Relaxed structures from a DFT study of Co on Ta's site at the 1/2⟨111⟩ 71° mixed dislocation in Ta (Im-3m)

They can include metastable forms and reference structures, such as a clean host or a free molecule. Learned potentials proposed many of the starting structures, and made any amorphous part.

The defect in the dipole's cell (CoTa413), relaxed in PBEsol with the first 225 atoms held:
414
Lattice="30.8487 0 -0.4737 1.2608 27.9065 0.4453 0 0 8.5265" pbc="T T T"
Ta 18.21 3.347 -0.18
Ta 26.488 3.178 -0.105
Ta 22.396 5.496 -0.124
Ta 30.56 5.538 -0.113
Ta 26.447 7.771 -0.126
Ta 18.468 7.927 -0.065
Ta 14.782 10.532 0.032
Ta 14.874 15.332 0.028
Ta 7.152 10.682 0.148
Ta 10.999 13.112 0.087
Ta 3.541 8.005 0.234
Ta 10.897 8.396 0.165
Ta 4.018 3.467 0.433
Ta 8.194 5.916 0.442
Ta 8.321 1.388 0.553
Ta 16.731 1.161 0.71
Ta 12.544 3.618 0.685
Ta 20.988 3.244 0.791
Ta 25.112 5.465 0.83
Ta 16.938 5.655 0.817
Ta 29.119 7.811 0.797
Ta 29.246 3.231 0.864
Ta 21.11 7.844 0.857
Ta 17.312 10.373 0.935
Ta 13.34 8.198 1.018
Ta 13.573 13.009 0.996
Ta 13.613 17.757 0.997
Ta 9.647 20.142 1.04
Ta 13.698 22.417 1.038
Ta 9.606 24.735 1.019
Ta 5.402 26.893 0.951
Ta 6.077 8.172 1.098
Ta 9.707 10.812 1.052
Ta 9.69 15.467 1.05
Ta 13.751 26.983 1.077
Ta 2.459 5.63 1.303
Ta 2.677 1.157 1.415
Ta 6.875 3.611 1.431
Ta 11.108 1.388 1.567
Ta 19.551 1.027 1.691
Ta 15.388 3.482 1.689
Ta 11.217 5.923 1.664
Ta 23.741 3.183 1.763
Ta 27.831 5.48 1.782
Ta 19.676 5.563 1.765
Ta 23.771 7.785 1.788
Ta 19.88 10.25 1.843
Ta 15.867 8.04 1.885
Ta 8.526 8.387 1.937
Ta 16.119 12.861 1.906
Ta 16.213 17.662 1.913
Ta 8.203 26.988 1.936
Ta 12.26 10.707 1.957
Ta 8.401 13.1 2.016
Ta 12.291 15.434 1.957
Ta 8.356 17.796 2.011
Ta 12.322 20.127 1.968
Ta 16.417 22.349 1.992
Ta 8.263 22.433 1.974
Ta 12.353 24.729 1.994
Ta 4.626 10.489 2.079
Ta 16.543 26.885 2.065
Ta 0.925 7.888 2.187
Ta 1.184 3.33 2.306
Ta 5.258 5.752 2.266
Ta 5.515 1.293 2.397
Ta 9.711 3.66 2.478
Ta 13.907 1.295 2.568
Ta 26.488 3.178 2.737
Ta 18.21 3.347 2.662
Ta 22.396 5.496 2.718
Ta 30.56 5.538 2.73
Ta 14.147 5.773 2.69
Ta 26.447 7.771 2.716
Ta 18.468 7.927 2.778
Ta 14.782 10.532 2.874
Ta 10.998 13.112 2.929
Ta 14.874 15.332 2.871
Ta 10.988 17.809 2.925
Ta 14.983 20.069 2.899
Ta 10.982 22.448 2.926
Ta 6.848 24.683 2.892
Ta 10.978 27.022 2.926
Ta 10.897 8.396 3.007
Ta 7.152 10.682 2.99
Ta 15.106 24.668 2.965
Ta 3.541 8.005 3.076
Ta 4.018 3.467 3.275
Ta 8.194 5.916 3.284
Ta 8.321 1.388 3.396
Ta 12.544 3.618 3.527
Ta 16.731 1.161 3.552
Ta 20.988 3.244 3.633
Ta 29.119 7.81 3.639
Ta 29.246 3.231 3.706
Ta 25.112 5.465 3.672
Ta 16.938 5.655 3.659
Ta 21.11 7.844 3.699
Ta 17.312 10.373 3.777
Ta 13.573 13.009 3.838
Ta 13.613 17.757 3.839
Ta 5.402 26.893 3.793
Ta 6.078 8.172 3.94
Ta 13.341 8.199 3.86
Ta 9.707 10.812 3.894
Ta 9.69 15.466 3.893
Ta 9.647 20.142 3.882
Ta 13.698 22.417 3.88
Ta 9.606 24.735 3.861
Ta 13.751 26.983 3.919
Ta 2.459 5.63 4.145
Ta 2.677 1.157 4.257
Ta 6.875 3.611 4.273
Ta 11.108 1.388 4.409
Ta 19.551 1.027 4.533
Ta 15.388 3.482 4.531
Ta 11.216 5.923 4.506
Ta 23.74 3.183 4.605
Ta 27.831 5.48 4.624
Ta 19.676 5.563 4.607
Ta 23.771 7.785 4.63
Ta 15.867 8.04 4.727
Ta 19.88 10.25 4.685
Ta 16.119 12.861 4.748
Ta 8.527 8.387 4.779
Ta 12.26 10.707 4.799
Ta 12.291 15.434 4.799
Ta 16.213 17.662 4.755
Ta 12.322 20.127 4.81
Ta 16.417 22.349 4.834
Ta 8.263 22.433 4.816
Ta 12.353 24.729 4.836
Ta 8.203 26.988 4.778
Ta 4.626 10.489 4.921
Ta 8.401 13.1 4.858
Ta 8.356 17.796 4.853
Ta 16.543 26.885 4.907
Ta 0.925 7.888 5.029
Ta 1.184 3.33 5.148
Ta 5.258 5.752 5.108
Ta 5.515 1.293 5.239
Ta 9.711 3.66 5.32
Ta 13.907 1.295 5.41
Ta 18.21 3.347 5.504
Ta 14.147 5.773 5.532
Ta 26.488 3.178 5.58
Ta 22.396 5.496 5.561
Ta 30.56 5.538 5.572
Ta 26.447 7.771 5.558
Ta 18.468 7.927 5.62
Ta 14.782 10.532 5.716
Ta 14.874 15.332 5.713
Ta 14.984 20.069 5.741
Ta 6.848 24.683 5.734
Ta 10.897 8.396 5.849
Ta 7.152 10.682 5.833
Ta 10.999 13.113 5.771
Ta 10.988 17.809 5.767
Ta 10.982 22.448 5.768
Ta 15.106 24.668 5.807
Ta 10.978 27.022 5.768
Ta 3.541 8.005 5.918
Ta 4.018 3.467 6.117
Ta 8.194 5.916 6.127
Ta 8.321 1.388 6.238
Ta 16.731 1.161 6.394
Ta 12.544 3.618 6.369
Ta 20.988 3.244 6.476
Ta 29.246 3.231 6.548
Ta 25.112 5.465 6.514
Ta 16.938 5.655 6.501
Ta 21.11 7.843 6.541
Ta 29.119 7.811 6.482
Ta 17.312 10.373 6.619
Ta 5.402 26.893 6.635
Ta 13.341 8.198 6.702
Ta 9.707 10.812 6.736
Ta 13.573 13.009 6.68
Ta 9.69 15.467 6.735
Ta 13.613 17.757 6.681
Ta 9.647 20.142 6.724
Ta 13.698 22.417 6.722
Ta 9.606 24.735 6.703
Ta 6.077 8.172 6.782
Ta 13.751 26.983 6.761
Ta 2.459 5.63 6.987
Ta 2.677 1.157 7.099
Ta 6.875 3.611 7.115
Ta 11.108 1.388 7.251
Ta 11.217 5.923 7.347
Ta 19.551 1.027 7.376
Ta 23.741 3.183 7.447
Ta 15.388 3.482 7.373
Ta 19.676 5.563 7.45
Ta 27.831 5.48 7.467
Ta 23.771 7.785 7.473
Ta 19.88 10.25 7.527
Ta 15.867 8.04 7.57
Ta 8.527 8.387 7.621
Ta 12.26 10.707 7.641
Ta 16.119 12.861 7.591
Ta 12.291 15.434 7.642
Ta 16.213 17.662 7.598
Ta 8.203 26.988 7.62
Ta 8.401 13.1 7.7
Ta 8.356 17.796 7.695
Ta 12.322 20.127 7.653
Ta 16.417 22.349 7.676
Ta 8.263 22.433 7.659
Ta 12.353 24.729 7.678
Ta 16.543 26.885 7.75
Ta 4.626 10.49 7.763
Ta 0.925 7.888 7.871
Ta 1.184 3.33 7.99
Ta 5.258 5.752 7.95
Ta 5.515 1.293 8.081
Ta 9.712 3.66 8.162
Ta 13.907 1.295 8.252
Ta 14.147 5.772 8.374
Ta 10.988 17.809 8.61
Ta 14.983 20.069 8.584
Ta 10.982 22.448 8.611
Ta 6.848 24.683 8.577
Ta 15.106 24.668 8.65
Ta 10.978 27.022 8.611
Ta 22.348 0.926 -0.166
Ta 30.35 10.196 -0.192
Ta 30.263 14.939 -0.208
Ta 22.479 10.162 -0.083
Ta 26.399 12.454 -0.135
Ta 22.531 14.928 -0.077
Ta 30.685 1.012 -0.037
Ta 18.664 12.719 -0.027
Ta 19.146 22.255 0.104
Ta 3.278 12.804 0.206
Ta 23.532 24.303 0.231
Ta 19.358 26.753 0.204
Ta 27.797 21.904 0.414
Ta 27.77 26.498 0.356
Ta 25.27 19.569 0.742
Ta 25.118 0.882 0.826
Ta 25.101 10.109 0.832
Ta 28.999 12.504 0.766
Ta 25.096 14.826 0.822
Ta 28.963 17.187 0.77
Ta 21.219 12.591 0.886
Ta 17.439 15.203 0.941
Ta 21.342 17.404 0.891
Ta 1.198 24.426 0.946
Ta 17.63 19.982 0.987
Ta 5.529 22.376 1.024
Ta 5.828 12.97 1.111
Ta 5.735 17.723 1.103
Ta 1.662 19.917 1.131
Ta 21.92 22.145 1.07
Ta 17.876 24.568 1.094
Ta 2.086 10.32 1.183
Ta 1.961 15.122 1.175
Ta 22.184 26.622 1.188
Ta 26.381 24.216 1.263
Ta 30.56 26.6 1.359
Ta 30.811 22.133 1.472
Ta 27.732 10.118 1.743
Ta 27.681 14.809 1.737
Ta 31.468 17.435 1.664
Ta 27.61 19.464 1.737
Ta 27.889 0.917 1.818
Ta 23.8 12.495 1.799
Ta 23.862 17.245 1.803
Ta 19.986 15.065 1.853
Ta 20.245 19.874 1.891
Ta 4.051 24.582 1.921
Ta 4.305 20.029 2.036
Ta 0.728 12.634 2.145
Ta 4.513 15.281 2.079
Ta 24.828 21.992 2.076
Ta 20.69 24.436 2.069
Ta 24.991 26.517 2.182
Ta 29.198 24.268 2.318
Ta 30.272 14.934 2.643
Ta 30.001 19.73 2.644
Ta 22.347 0.927 2.677
Ta 30.351 10.193 2.651
Ta 26.397 12.45 2.705
Ta 26.402 17.113 2.704
Ta 30.686 1.016 2.806
Ta 22.48 10.162 2.758
Ta 18.663 12.718 2.816
Ta 22.527 14.927 2.763
Ta 18.792 17.544 2.826
Ta 22.789 19.736 2.774
Ta 2.555 26.751 2.813
Ta 2.78 22.281 2.92
Ta 19.147 22.253 2.944
Ta 3.282 12.801 3.048
Ta 7.09 15.408 2.989
Ta 3.158 17.598 3.042
Ta 6.97 20.104 2.956
Ta 19.36 26.752 3.047
Ta 23.541 24.293 3.071
Ta 27.773 26.506 3.199
Ta 27.864 21.955 3.29
Ta 28.999 12.502 3.61
Ta 28.946 17.21 3.602
Ta 25.261 19.541 3.607
Ta 25.119 0.883 3.67
Ta 25.102 10.107 3.674
Ta 21.219 12.592 3.729
Ta 25.093 14.814 3.667
Ta 21.336 17.401 3.736
Ta 17.44 15.204 3.784
Ta 17.638 19.982 3.83
Ta 1.209 24.434 3.788
Ta 5.74 17.722 3.947
Ta 21.922 22.146 3.909
Ta 5.532 22.378 3.867
Ta 17.878 24.567 3.936
Ta 2.086 10.319 4.024
Ta 5.829 12.97 3.953
Ta 1.968 15.118 4.019
Ta 1.705 19.909 3.98
Ta 22.192 26.616 4.03
Ta 26.382 24.222 4.103
Ta 30.566 26.602 4.204
Ta 30.818 22.145 4.317
Ta 31.465 17.425 4.513
Ta 27.734 10.118 4.588
Ta 23.799 12.492 4.641
Ta 27.696 14.809 4.58
Ta 23.857 17.251 4.649
Ta 27.89 0.915 4.661
Ta 19.987 15.067 4.697
Ta 27.616 19.461 4.675
Ta 20.266 19.879 4.742
Ta 4.053 24.583 4.764
Ta 4.514 15.28 4.922
Ta 4.315 20.029 4.881
Ta 24.832 21.981 4.927
Ta 20.691 24.438 4.91
Ta 0.729 12.639 4.986
Ta 24.997 26.512 5.026
Ta 29.187 24.257 5.161
Ta 22.347 0.927 5.52
Ta 30.352 10.195 5.492
Ta 26.398 12.453 5.549
Ta 30.261 14.95 5.487
Ta 30.026 19.741 5.506
Ta 30.686 1.013 5.648
Ta 22.48 10.163 5.601
Ta 22.533 14.934 5.607
Ta 26.377 17.095 5.55
Ta 22.857 19.751 5.63
Ta 18.664 12.719 5.658
Ta 18.799 17.547 5.67
Ta 2.558 26.751 5.656
Ta 7.091 15.408 5.831
Ta 6.971 20.104 5.799
Ta 2.779 22.284 5.76
Ta 19.149 22.253 5.785
Ta 3.281 12.8 5.892
Ta 3.152 17.6 5.885
Ta 23.542 24.295 5.909
Ta 19.358 26.754 5.888
Ta 27.772 26.501 6.042
Ta 27.883 21.874 6.186
Ta 25.118 0.882 6.511
Ta 25.103 10.11 6.516
Ta 28.998 12.507 6.451
Ta 25.096 14.818 6.52
Ta 28.916 17.256 6.46
Ta 25.409 19.589 6.528
Ta 21.222 12.595 6.571
Ta 17.439 15.203 6.626
Ta 21.347 17.416 6.575
Ta 1.202 24.432 6.628
Ta 17.631 19.981 6.669
Ta 21.916 22.145 6.745
Ta 5.53 22.378 6.708
Ta 5.829 12.971 6.796
Ta 5.735 17.723 6.789
Ta 1.694 19.909 6.836
Ta 17.878 24.568 6.779
Ta 2.086 10.319 6.867
Ta 1.963 15.116 6.858
Ta 26.386 24.204 6.941
Ta 22.186 26.621 6.871
Ta 30.558 26.596 7.044
Ta 30.806 22.135 7.164
Ta 27.733 10.12 7.429
Ta 27.686 14.816 7.423
Ta 31.451 17.437 7.355
Co 27.647 19.289 7.438
Ta 27.889 0.914 7.503
Ta 23.8 12.495 7.484
Ta 19.988 15.068 7.537
Ta 23.88 17.264 7.489
Ta 20.245 19.881 7.573
Ta 4.048 24.581 7.605
Ta 4.315 20.031 7.725
Ta 0.727 12.638 7.828
Ta 4.511 15.283 7.765
Ta 24.762 22.032 7.76
Ta 20.69 24.439 7.753
Ta 24.995 26.513 7.865
Ta 29.173 24.242 8.002
Ta 29.89 19.732 8.284
Ta 26.431 17.158 8.377
Ta 18.796 17.546 8.511
Ta 22.804 19.743 8.45
Ta 2.554 26.748 8.498
Ta 6.972 20.104 8.643
Ta 2.778 22.279 8.608
Ta 7.09 15.408 8.673
Ta 3.149 17.608 8.728

The defect in the dipole's cell (CoTa413), relaxed in PBEsol with the first 219 atoms held:
414
Lattice="30.8487 0 -0.4737 1.2608 27.9065 0.4453 0 0 8.5265" pbc="T T T"
Ta 30.353 10.195 -0.191
Ta 30.56 5.538 -0.113
Ta 26.447 7.771 -0.126
Ta 18.468 7.927 -0.065
Ta 22.48 10.155 -0.084
Ta 14.782 10.532 0.032
Ta 14.874 15.332 0.028
Ta 7.152 10.682 0.148
Ta 10.999 13.112 0.087
Ta 7.092 15.407 0.147
Ta 3.541 8.005 0.234
Ta 10.897 8.396 0.165
Ta 3.28 12.8 0.208
Ta 4.018 3.467 0.433
Ta 8.194 5.916 0.442
Ta 8.321 1.388 0.553
Ta 12.544 3.618 0.685
Ta 16.938 5.655 0.817
Ta 29.119 7.811 0.797
Ta 25.105 10.104 0.831
Ta 21.11 7.844 0.857
Ta 17.312 10.373 0.935
Ta 13.34 8.198 1.018
Ta 13.573 13.009 0.996
Ta 13.613 17.757 0.997
Ta 9.647 20.142 1.04
Ta 5.534 22.376 1.026
Ta 9.606 24.735 1.019
Ta 5.402 26.893 0.951
Ta 6.077 8.172 1.098
Ta 9.707 10.812 1.052
Ta 5.829 12.969 1.112
Ta 9.69 15.467 1.05
Ta 5.74 17.719 1.105
Ta 13.751 26.983 1.077
Ta 2.086 10.318 1.183
Ta 2.459 5.63 1.303
Ta 2.677 1.157 1.415
Ta 6.875 3.611 1.431
Ta 11.108 1.388 1.567
Ta 15.388 3.482 1.689
Ta 11.217 5.923 1.664
Ta 27.736 10.117 1.745
Ta 27.831 5.48 1.782
Ta 19.676 5.563 1.765
Ta 23.771 7.785 1.788
Ta 19.88 10.25 1.843
Ta 15.867 8.04 1.885
Ta 8.526 8.387 1.937
Ta 16.119 12.861 1.906
Ta 8.203 26.988 1.936
Ta 12.26 10.707 1.957
Ta 8.401 13.1 2.016
Ta 12.291 15.434 1.957
Ta 8.356 17.796 2.011
Ta 12.322 20.127 1.968
Ta 8.263 22.433 1.974
Ta 12.353 24.729 1.994
Ta 4.626 10.489 2.079
Ta 0.728 12.636 2.148
Ta 4.515 15.278 2.082
Ta 0.925 7.888 2.187
Ta 1.184 3.33 2.306
Ta 5.258 5.752 2.266
Ta 5.515 1.293 2.397
Ta 9.711 3.66 2.478
Ta 13.907 1.295 2.568
Ta 30.56 5.538 2.73
Ta 14.147 5.773 2.69
Ta 26.447 7.771 2.716
Ta 30.353 10.195 2.651
Ta 18.468 7.927 2.778
Ta 22.48 10.155 2.758
Ta 14.782 10.532 2.874
Ta 10.998 13.112 2.929
Ta 14.874 15.332 2.871
Ta 10.988 17.809 2.925
Ta 10.982 22.448 2.926
Ta 6.848 24.683 2.892
Ta 10.978 27.022 2.926
Ta 10.897 8.396 3.007
Ta 7.152 10.682 2.99
Ta 7.092 15.407 2.989
Ta 6.974 20.103 2.959
Ta 3.541 8.005 3.076
Ta 3.28 12.8 3.051
Ta 4.018 3.467 3.275
Ta 8.194 5.916 3.284
Ta 8.321 1.388 3.396
Ta 12.544 3.618 3.527
Ta 29.119 7.81 3.639
Ta 16.938 5.655 3.659
Ta 21.11 7.844 3.699
Ta 25.105 10.104 3.673
Ta 17.312 10.373 3.777
Ta 13.573 13.009 3.838
Ta 13.613 17.757 3.839
Ta 5.402 26.893 3.793
Ta 6.078 8.172 3.94
Ta 13.341 8.199 3.86
Ta 9.707 10.812 3.894
Ta 9.69 15.466 3.893
Ta 5.74 17.719 3.947
Ta 9.647 20.142 3.882
Ta 5.534 22.376 3.869
Ta 9.606 24.735 3.861
Ta 13.751 26.983 3.919
Ta 2.086 10.318 4.026
Ta 5.829 12.969 3.954
Ta 2.459 5.63 4.145
Ta 2.677 1.157 4.257
Ta 6.875 3.611 4.273
Ta 11.108 1.388 4.409
Ta 15.388 3.482 4.531
Ta 11.216 5.923 4.506
Ta 27.831 5.48 4.624
Ta 19.676 5.563 4.607
Ta 23.771 7.785 4.63
Ta 27.736 10.117 4.587
Ta 15.867 8.04 4.727
Ta 19.88 10.25 4.685
Ta 16.119 12.861 4.748
Ta 8.527 8.387 4.779
Ta 12.26 10.707 4.799
Ta 12.291 15.434 4.799
Ta 12.322 20.127 4.81
Ta 8.263 22.433 4.816
Ta 12.353 24.729 4.836
Ta 8.203 26.988 4.778
Ta 4.626 10.489 4.921
Ta 8.401 13.1 4.858
Ta 4.515 15.278 4.924
Ta 8.356 17.796 4.853
Ta 0.925 7.888 5.029
Ta 0.728 12.636 4.99
Ta 1.184 3.33 5.148
Ta 5.258 5.752 5.108
Ta 5.515 1.293 5.239
Ta 9.711 3.66 5.32
Ta 13.907 1.295 5.41
Ta 14.147 5.773 5.532
Ta 30.353 10.195 5.493
Ta 30.56 5.538 5.572
Ta 26.447 7.771 5.558
Ta 18.468 7.927 5.62
Ta 22.48 10.155 5.601
Ta 14.782 10.532 5.716
Ta 14.874 15.332 5.713
Ta 6.848 24.683 5.734
Ta 10.897 8.396 5.849
Ta 7.152 10.682 5.833
Ta 10.999 13.113 5.771
Ta 7.092 15.407 5.831
Ta 10.988 17.809 5.767
Ta 6.974 20.103 5.801
Ta 10.982 22.448 5.768
Ta 10.978 27.022 5.768
Ta 3.541 8.005 5.918
Ta 3.28 12.8 5.893
Ta 4.018 3.467 6.117
Ta 8.194 5.916 6.127
Ta 8.321 1.388 6.238
Ta 12.544 3.618 6.369
Ta 16.938 5.655 6.501
Ta 21.11 7.843 6.541
Ta 29.119 7.811 6.482
Ta 25.105 10.104 6.515
Ta 17.312 10.373 6.619
Ta 5.402 26.893 6.635
Ta 13.341 8.198 6.702
Ta 9.707 10.812 6.736
Ta 13.573 13.009 6.68
Ta 9.69 15.467 6.735
Ta 13.613 17.757 6.681
Ta 9.647 20.142 6.724
Ta 5.534 22.376 6.711
Ta 9.606 24.735 6.703
Ta 6.077 8.172 6.782
Ta 5.829 12.969 6.796
Ta 5.74 17.719 6.789
Ta 13.751 26.983 6.761
Ta 2.086 10.318 6.868
Ta 2.459 5.63 6.987
Ta 2.677 1.157 7.099
Ta 6.875 3.611 7.115
Ta 11.108 1.388 7.251
Ta 11.217 5.923 7.347
Ta 15.388 3.482 7.373
Ta 19.676 5.563 7.45
Ta 27.736 10.117 7.43
Ta 27.831 5.48 7.467
Ta 23.771 7.785 7.473
Ta 19.88 10.25 7.527
Ta 15.867 8.04 7.57
Ta 8.527 8.387 7.621
Ta 12.26 10.707 7.641
Ta 16.119 12.861 7.591
Ta 12.291 15.434 7.642
Ta 8.203 26.988 7.62
Ta 8.401 13.1 7.7
Ta 8.356 17.796 7.695
Ta 12.322 20.127 7.653
Ta 8.263 22.433 7.659
Ta 12.353 24.729 7.678
Ta 4.626 10.49 7.763
Ta 0.728 12.636 7.832
Ta 4.515 15.278 7.767
Ta 0.925 7.888 7.871
Ta 1.184 3.33 7.99
Ta 5.258 5.752 7.95
Ta 5.515 1.293 8.081
Ta 9.712 3.66 8.162
Ta 13.907 1.295 8.252
Ta 14.147 5.772 8.374
Ta 10.988 17.809 8.61
Ta 6.974 20.103 8.643
Ta 10.982 22.448 8.611
Ta 6.848 24.683 8.577
Ta 10.978 27.022 8.611
Ta 22.34 0.921 -0.162
Ta 18.21 3.345 -0.18
Ta 30.255 14.941 -0.195
Ta 26.487 3.171 -0.105
Ta 22.397 5.494 -0.124
Ta 26.399 12.459 -0.134
Ta 22.531 14.921 -0.089
Ta 26.374 17.155 -0.117
Ta 30.689 1.016 -0.035
Ta 18.663 12.711 -0.028
Ta 19.164 22.248 0.093
Ta 23.583 24.24 0.207
Ta 19.368 26.741 0.197
Ta 27.767 26.509 0.36
Ta 27.853 21.987 0.455
Ta 16.734 1.157 0.708
Ta 25.113 0.881 0.831
Ta 20.987 3.242 0.79
Ta 25.111 5.461 0.831
Ta 28.996 12.508 0.771
Ta 25.095 14.833 0.83
Ta 28.934 17.226 0.767
Ta 25.203 19.644 0.761
Ta 29.245 3.228 0.865
Ta 21.224 12.584 0.884
Ta 17.436 15.197 0.938
Ta 21.316 17.378 0.881
Ta 17.628 19.984 0.974
Ta 13.699 22.416 1.038
Ta 1.221 24.44 0.958
Ta 21.945 22.134 1.081
Ta 17.894 24.558 1.091
Ta 1.961 15.113 1.18
Ta 1.702 19.904 1.151
Ta 22.194 26.595 1.178
Ta 26.406 24.265 1.298
Ta 30.572 26.612 1.365
Ta 30.824 22.155 1.489
Ta 19.555 1.022 1.69
Ta 27.682 14.825 1.746
Ta 31.465 17.421 1.68
Ta 27.892 0.923 1.827
Ta 23.74 3.179 1.764
Ta 23.805 12.489 1.796
Ta 19.983 15.05 1.848
Ta 23.847 17.253 1.782
Ta 27.564 19.526 1.811
Ta 16.215 17.66 1.91
Ta 20.232 19.868 1.864
Ta 4.058 24.582 1.925
Ta 4.318 20.025 2.045
Ta 16.42 22.348 1.99
Ta 24.875 22.06 2.08
Ta 20.708 24.428 2.064
Ta 16.546 26.881 2.064
Ta 24.981 26.519 2.187
Ta 29.214 24.295 2.332
Ta 30.257 14.942 2.646
Ta 22.344 0.929 2.679
Ta 26.488 3.176 2.738
Ta 18.21 3.346 2.661
Ta 22.396 5.494 2.719
Ta 26.4 12.457 2.709
Ta 26.382 17.14 2.727
Ta 22.772 19.721 2.706
Ta 30.015 19.736 2.664
Ta 30.691 1.018 2.809
Ta 18.663 12.713 2.814
Ta 22.531 14.913 2.751
Ta 18.782 17.533 2.812
Ta 2.564 26.754 2.816
Ta 14.985 20.068 2.898
Ta 2.782 22.282 2.927
Ta 19.166 22.251 2.943
Ta 3.157 17.593 3.047
Ta 15.108 24.666 2.965
Ta 19.361 26.749 3.039
Ta 23.547 24.291 3.068
Ta 27.775 26.527 3.215
Ta 27.846 21.998 3.302
Ta 16.73 1.16 3.55
Ta 20.988 3.242 3.634
Ta 28.996 12.509 3.613
Ta 28.934 17.226 3.612
Ta 25.202 19.606 3.627
Ta 25.115 0.887 3.676
Ta 29.245 3.227 3.709
Ta 25.111 5.463 3.673
Ta 21.224 12.579 3.725
Ta 25.097 14.829 3.676
Ta 21.32 17.377 3.721
Ta 17.434 15.197 3.78
Ta 17.628 19.979 3.814
Ta 1.221 24.44 3.797
Ta 21.969 22.121 3.915
Ta 13.7 22.416 3.88
Ta 17.892 24.559 3.937
Ta 1.961 15.114 4.022
Ta 1.701 19.906 3.996
Ta 22.181 26.621 4.022
Ta 26.372 24.241 4.131
Ta 30.572 26.612 4.211
Ta 30.82 22.155 4.325
Ta 19.549 1.024 4.53
Ta 31.464 17.422 4.522
Ta 23.741 3.178 4.607
Ta 23.805 12.49 4.64
Ta 27.681 14.827 4.59
Ta 23.846 17.227 4.624
Ta 27.885 0.916 4.665
Ta 19.981 15.044 4.687
Ta 27.562 19.524 4.669
Ta 20.218 19.867 4.705
Ta 16.215 17.66 4.754
Ta 16.422 22.347 4.831
Ta 4.058 24.582 4.767
Ta 4.318 20.026 4.886
Ta 20.71 24.417 4.906
Ta 16.546 26.882 4.907
Ta 24.823 22.069 4.991
Ta 24.992 26.513 5.039
Ta 29.203 24.288 5.176
Ta 22.346 0.918 5.522
Ta 18.211 3.345 5.504
Ta 30.256 14.939 5.488
Ta 22.736 19.658 5.539
Ta 30.013 19.74 5.506
Ta 26.489 3.174 5.582
Ta 22.396 5.493 5.561
Ta 26.399 12.456 5.551
Ta 22.529 14.916 5.597
Ta 26.367 17.167 5.573
Ta 30.687 1.015 5.65
Ta 18.664 12.713 5.656
Ta 18.782 17.531 5.654
Ta 14.984 20.068 5.739
Ta 2.563 26.753 5.66
Ta 19.169 22.25 5.783
Ta 2.782 22.282 5.769
Ta 15.109 24.665 5.806
Ta 3.157 17.593 5.889
Ta 23.523 24.321 5.907
Ta 19.368 26.742 5.884
Ta 27.904 21.981 6.148
Ta 27.759 26.499 6.059
Ta 16.733 1.157 6.393
Ta 28.933 17.22 6.447
Ta 25.118 0.88 6.515
Ta 20.989 3.237 6.476
Ta 25.111 5.462 6.515
Ta 28.995 12.509 6.455
Ta 25.095 14.832 6.517
Ta 25.163 19.733 6.526
Ta 29.245 3.228 6.55
Ta 21.225 12.582 6.568
Ta 17.435 15.197 6.621
Ta 21.314 17.366 6.573
Ta 1.218 24.438 6.642
Ta 17.626 19.981 6.658
Ta 13.699 22.416 6.722
Ta 1.706 19.905 6.838
Ta 22.028 22.1 6.75
Ta 17.892 24.556 6.775
Ta 1.96 15.114 6.865
Ta 22.188 26.6 6.877
Ta 26.313 24.155 7
Ta 30.57 26.607 7.05
Ta 30.825 22.151 7.175
Ta 19.552 1.019 7.374
Ta 23.741 3.175 7.448
Ta 27.68 14.829 7.43
Ta 31.465 17.423 7.365
Ta 27.887 0.913 7.506
Ta 23.805 12.49 7.482
Ta 19.981 15.046 7.531
Ta 23.845 17.267 7.471
Ta 27.58 19.492 7.481
Ta 20.224 19.865 7.545
Ta 16.214 17.66 7.595
Ta 4.056 24.581 7.609
Ta 4.318 20.025 7.728
Ta 16.423 22.346 7.674
Ta 20.722 24.401 7.745
Ta 16.545 26.881 7.748
Co 24.898 22.197 7.879
Ta 24.985 26.502 7.876
Ta 29.204 24.281 8.019
Ta 22.744 19.722 8.4
Ta 30.009 19.741 8.353
Ta 18.782 17.535 8.498
Ta 2.565 26.754 8.502
Ta 14.987 20.068 8.582
Ta 2.782 22.281 8.611
Ta 15.111 24.666 8.649
Ta 3.157 17.593 8.731
